HSE06 run on As vacancy with added NH near the interface of Al2O3 on cation-terminated In0.5Ga0.5As(001), 2.0 Å into In0.5Ga0.5As from interface 1 (cation-terminated top (001) face of In0.5Ga0.5As, in contact with Al2O3) (remark: one site in one model; includes a wider rearrangement of the stack; not checked against measurements) finished: passivation reaction energy (exothermic negative), exchanging atoms with N2 and H2 gas molecules, Fermi level at mid-gap of In0.5Ga0.5As = -1.23 eV, passivation reaction energy (negative if exothermic) from NH3, releasing H2 (Fermi level at mid-gap of In0.5Ga0.5As) = -0.12 eV